Computed values

| Compound | Symmetry | Functional | Result |
|---|---|---|---|
| MgTiB4 | P6/mmm | r²SCAN | density 3.52 g cm⁻³; energy of cohesion 5.82 eV atom⁻¹; density of states at the Fermi level 0.13 per eV per atom |
| RuOs2GaAlSi3 | P-1 | r²SCAN | bulk modulus 212 GPa |